Computed values

With r2SCAN+rVV10, we obtain for NaMn4AsSe3 [P4mm, tetragonal] a theoretical band gap of 1.15 eV.
With hybrid DFT (HSE06), we obtain for arsenic trisulfide [C2, monoclinic] a theoretical band gap of 2.01 eV. Measurements on As2S3 (monoclinic, P21/c) find a band gap of 2.5 eV.